Calculated properties

Formula & Space group & Method & Mean bond length at the Se site for 4-fold coordination [Å] & Mean bond length at the S site for 4-fold coordination [Å] \\
\hline
Cd3HgSe2STe & Cm & HSE & 2.677 & 2.592 \\